Compound	Symmetry	Method	Hole DOS effective mass from the HSE06 band structure [m_0]	Weighted electron mobility μ(m*_DOS/me)^(3/2) [cm² V⁻¹ s⁻¹]
triclinic BaP10Si7	P1	PBEsol, with HSE06's band energies	2.35	61